| formula | system | functional | remark | result |
|---|---|---|---|---|
| the reaction AlCl3* → AlCl2* + Cl* on Ir(111) precovered with 4.8 AlCl per nm² | 1.03 nm² cell | harmonic transition-state theory on rev-vdW-DF2 | this method missed its lab check on clean surfaces' barriers; an adsorbed state may be short-lived | log10 of the forward rate constant in s⁻¹ at 200 °C 9.3; log10 of the forward rate constant in s⁻¹ at 300 °C 9.9; log10 of the forward rate constant in s⁻¹ at 400 °C 10.4 |
| surface reaction CHC(O)CHCO_ads → CC(O)CHCO_ads + H_ads on single-crystal Rh(100) | - | harmonic transition-state theory on RPBE//rev-vdW-DF2 | - | log10 of the forward rate constant in s⁻¹ at 200 °C 9.3; log10 of the forward rate constant in s⁻¹ at 300 °C 10.1; log10 of the forward rate constant in s⁻¹ at 400 °C 10.7; log₁₀(k_−1/s⁻¹), reverse step, per site with θ = 1 for each reacting adsorbate, T = 300 °C 7.1 |